Task: estimate the r2SCAN+rVV10 result for orthorhombic La7C2Bi3 (Cmmm).
Answer: field gradient Vzz (C) 0.38 ×10²¹ V/m² and field gradient's asymmetry (C) 0.41

Q: What does r2SCAN meta-GGA give for tetragonal spinel lithium zinc niobate (P4_322)?
A: The field gradient Vzz (Li) is 0.062 ×10²¹ V/m², the field gradient's asymmetry (Li) is 0.80, the quadrupole coupling size (Li) is 0.060 MHz, the highest NQR line (Li) is 0.033 MHz, the field gradient Vzz (Zn) is 0.85 ×10²¹ V/m² and the field gradient's asymmetry (Zn) is 0.42.

Q: What does r2SCAN meta-GGA give for cubic Dy4CoCd (F-43m)?
A: The field gradient Vzz (Co) is 5.92 ×10²¹ V/m², the field gradient's asymmetry (Co) is 0.00, the quadrupole coupling size (Co) is 60.1 MHz, the highest NQR line (Co) is 12.9 MHz, the field gradient Vzz (Cd) is 0.57 ×10²¹ V/m² and the field gradient's asymmetry (Cd) is 0.00.

Q: What does r2SCAN meta-GGA give for tetragonal Ti5InGa2 (I4/mcm)?
A: The field gradient Vzz (In) is 0.51 ×10²¹ V/m², the field gradient's asymmetry (In) is 0.00, the quadrupole coupling size (In) is 9.61 MHz, the highest NQR line (In) is 1.60 MHz, the field gradient Vzz (Ga) is -4.17 ×10²¹ V/m² and the field gradient's asymmetry (Ga) is 0.06.

Task: estimate the r2SCAN meta-GGA result for hexagonal Sc3AuAl3Si2 (P-62m).
Answer: field gradient Vzz (Sc) 0.66 ×10²¹ V/m², field gradient's asymmetry (Sc) 0.44, quadrupole coupling size (Sc) 3.51 MHz, highest NQR line (Sc) 0.736 MHz, field gradient Vzz (Al) -0.50 ×10²¹ V/m² and field gradient's asymmetry (Al) 0.02

Task: estimate the r2SCAN meta-GGA result for NaWSbO6 (Imma).
Answer: field gradient Vzz (Na) 1.89 ×10²¹ V/m², field gradient's asymmetry (Na) 0.34, quadrupole coupling size (Na) 4.74 MHz, highest NQR line (Na) 2.42 MHz, field gradient Vzz (W) -9.39 ×10²¹ V/m² and field gradient's asymmetry (W) 0.86

Q: What does r2SCAN meta-GGA give for rhombohedral PdPt3Al4 (R3)?
A: The field gradient Vzz (Pd) is 1.41 ×10²¹ V/m², the field gradient's asymmetry (Pd) is 0.00, the quadrupole coupling size (Pd) is 22.4 MHz and the highest NQR line (Pd) is 6.73 MHz.

Task: estimate the r2SCAN meta-GGA result for orthorhombic La2NiIrGe4 (Amm2).
Answer: field gradient Vzz (Ni) -1.90 ×10²¹ V/m², field gradient's asymmetry (Ni) 0.81, quadrupole coupling size (Ni) 7.46 MHz and highest NQR line (Ni) 4.12 MHz

Task: estimate the r2SCAN+rVV10 result for rhombohedral Ra2PBr (R-3m).
Answer: field gradient Vzz (Ra) 10.3 ×10²¹ V/m², field gradient's asymmetry (Ra) 0.00, field gradient Vzz (P) 1.06 ×10²¹ V/m², field gradient's asymmetry (P) 0.00, field gradient Vzz (Br) -1.27 ×10²¹ V/m² and field gradient's asymmetry (Br) 0.00

Task: estimate the r2SCAN meta-GGA result for monoclinic Tm2Cr2C3 (C2/m).
Answer: field gradient Vzz (Cr) 1.64 ×10²¹ V/m², field gradient's asymmetry (Cr) 0.61, quadrupole coupling size (Cr) 5.95 MHz and highest NQR line (Cr) 3.16 MHz

Q: What does r2SCAN+rVV10 give for orthorhombic CsTlPb2Cl6 (Amm2)?
A: The field gradient Vzz (Pb) is 3.99 ×10²¹ V/m² and the field gradient's asymmetry (Pb) is 0.97.

Q: What does r2SCAN meta-GGA give for monoclinic Na2MgSiO4 (Pc)?
A: The field gradient Vzz (Mg) is 0.33 ×10²¹ V/m², the field gradient's asymmetry (Mg) is 0.33, the quadrupole coupling size (Mg) is 1.58 MHz, the highest NQR line (Mg) is 0.464 MHz, the field gradient Vzz (Si) is -0.184 ×10²¹ V/m² and the field gradient's asymmetry (Si) is 0.93.

Task: estimate the r2SCAN meta-GGA result for LaVOTe2 (C2/m).
Answer: field gradient Vzz (La) 13.6 ×10²¹ V/m², field gradient's asymmetry (La) 0.52, quadrupole coupling size (La) 67.7 MHz, highest NQR line (La) 14.1 MHz, field gradient Vzz (O) 1.94 ×10²¹ V/m² and field gradient's asymmetry (O) 0.90

Task: estimate the r2SCAN+U result for Li2Cu2(SO4)3 (C2/c).
Answer: field gradient Vzz (Li) 0.067 ×10²¹ V/m², field gradient's asymmetry (Li) 0.91, quadrupole coupling size (Li) 0.065 MHz, highest NQR line (Li) 0.037 MHz, field gradient Vzz (Cu) -23.0 ×10²¹ V/m² and field gradient's asymmetry (Cu) 0.18

Q: What does r2SCAN meta-GGA give for monoclinic Pd8SnGe2 (C2/m)?
A: The field gradient Vzz (Sn) is -10.6 ×10²¹ V/m², the field gradient's asymmetry (Sn) is 0.43, the field gradient Vzz (Ge) is -3.29 ×10²¹ V/m², the field gradient's asymmetry (Ge) is 0.93, the quadrupole coupling size (Ge) is 15.6 MHz and the highest NQR line (Ge) is 2.41 MHz.

Q: What does r2SCAN meta-GGA give for orthorhombic AgScTe2O8 (Cmmm)?
A: The field gradient Vzz (Ag) is -4.72 ×10²¹ V/m², the field gradient's asymmetry (Ag) is 0.75, the field gradient Vzz (Sc) is -5.41 ×10²¹ V/m², the field gradient's asymmetry (Sc) is 0.80, the quadrupole coupling size (Sc) is 28.8 MHz and the highest NQR line (Sc) is 5.74 MHz.

Task: estimate the r2SCAN meta-GGA result for tetragonal Ti2MnNiPt2Ga2 (P-4m2).
Answer: field gradient Vzz (Ga) 4.33 ×10²¹ V/m², field gradient's asymmetry (Ga) 0.64, quadrupole coupling size (Ga) 17.9 MHz and highest NQR line (Ga) 9.55 MHz

Q: What does r2SCAN+rVV10 give for monoclinic C4H3BrN2 (P2_1/c)?
A: The field gradient Vzz (Br) is 77.5 ×10²¹ V/m², the field gradient's asymmetry (Br) is 0.06, the quadrupole coupling size (Br) is 578 MHz and the highest NQR line (Br) is 289 MHz.

Q: What does r2SCAN+rVV10 give for C24H24FeN6O2Se2 (P-1)?
A: The field gradient Vzz (Se) is 54.7 ×10²¹ V/m² and the field gradient's asymmetry (Se) is 0.05.

Q: What does r2SCAN+rVV10 give for hexagonal Hf3Te4 (P6_3/m)?
A: The field gradient Vzz (Hf) is 7.54 ×10²¹ V/m², the field gradient's asymmetry (Hf) is 0.39, the quadrupole coupling size (Hf) is 614 MHz and the highest NQR line (Hf) is 130 MHz.

Q: What does r2SCAN meta-GGA give for cubic Sc4RhZn (F-43m)?
A: The field gradient Vzz (Rh) is 7.06 ×10²¹ V/m², the field gradient's asymmetry (Rh) is 0.00, the field gradient Vzz (Zn) is 1.22 ×10²¹ V/m², the field gradient's asymmetry (Zn) is 0.00, the quadrupole coupling size (Zn) is 3.60 MHz and the highest NQR line (Zn) is 1.08 MHz.

Task: estimate the r2SCAN meta-GGA result for monoclinic Sc2Ni3Ga9 (C2/c).
Answer: field gradient Vzz (Sc) 0.32 ×10²¹ V/m², field gradient's asymmetry (Sc) 0.37, quadrupole coupling size (Sc) 1.69 MHz and highest NQR line (Sc) 0.357 MHz

Q: What does r2SCAN meta-GGA give for Cs3In2F9 (P-3m1)?
A: The field gradient Vzz (In) is 5.32 ×10²¹ V/m², the field gradient's asymmetry (In) is 0.00, the quadrupole coupling size (In) is 99.3 MHz and the highest NQR line (In) is 16.6 MHz.

Task: estimate the r2SCAN+rVV10 result for monoclinic Th3Bi2N2 (C2/m).
Answer: field gradient Vzz (Bi) 31.6 ×10²¹ V/m², field gradient's asymmetry (Bi) 0.02, quadrupole coupling size (Bi) 322 MHz, highest NQR line (Bi) 53.7 MHz, field gradient Vzz (N) -0.85 ×10²¹ V/m² and field gradient's asymmetry (N) 0.10

Task: estimate the r2SCAN meta-GGA result for orthorhombic SrAu4Al (Cmcm).
Answer: field gradient Vzz (Sr) -2.69 ×10²¹ V/m², field gradient's asymmetry (Sr) 0.61, quadrupole coupling size (Sr) 19.8 MHz, highest NQR line (Sr) 3.20 MHz, field gradient Vzz (Al) 1.97 ×10²¹ V/m² and field gradient's asymmetry (Al) 0.92

Q: What does r2SCAN+rVV10 give for Y2SnSe4 (C2/m)?
A: The field gradient Vzz (Y) is 1.79 ×10²¹ V/m², the field gradient's asymmetry (Y) is 0.65, the field gradient Vzz (Sn) is -3.79 ×10²¹ V/m² and the field gradient's asymmetry (Sn) is 0.04.

Task: estimate the r2SCAN meta-GGA result for tetragonal Y2ZrCu (P4/mmm).
Answer: field gradient Vzz (Cu) -1.65 ×10²¹ V/m², field gradient's asymmetry (Cu) 0.00, quadrupole coupling size (Cu) 8.78 MHz and highest NQR line (Cu) 4.39 MHz

Task: estimate the r2SCAN+rVV10 result for NaLiSn2I6 (R3).
Answer: field gradient Vzz (Na) 0.035 ×10²¹ V/m², field gradient's asymmetry (Na) 0.00, quadrupole coupling size (Na) 0.088 MHz, highest NQR line (Na) 0.044 MHz and field gradient Vzz (Li) 0.00 ×10²¹ V/m²

Task: estimate the r2SCAN meta-GGA result for tetragonal Ru3RhAl4 (P4/mmm).
Answer: field gradient Vzz (Rh) -2.11 ×10²¹ V/m² and field gradient's asymmetry (Rh) 0.00

Q: What does r2SCAN+rVV10 give for monoclinic C5H4INO (P2_1/c)?
A: The field gradient Vzz (O) is -15.9 ×10²¹ V/m², the field gradient's asymmetry (O) is 0.01, the quadrupole coupling size (O) is 9.85 MHz, the highest NQR line (O) is 2.96 MHz, the field gradient Vzz (N) is -3.88 ×10²¹ V/m² and the field gradient's asymmetry (N) is 0.60.

Task: estimate the r2SCAN meta-GGA result for tetragonal Nb5RuPt4 (P4/mmm).
Answer: field gradient Vzz (Ru) 6.28 ×10²¹ V/m², field gradient's asymmetry (Ru) 0.00, quadrupole coupling size (Ru) 69.8 MHz and highest NQR line (Ru) 20.9 MHz

Q: What does r2SCAN+rVV10 give for hexagonal Sr5Sb3 (P6_3/mcm)?
A: The field gradient Vzz (Sb) is 4.93 ×10²¹ V/m², the field gradient's asymmetry (Sb) is 0.92, the quadrupole coupling size (Sb) is 64.7 MHz and the highest NQR line (Sb) is 17.3 MHz.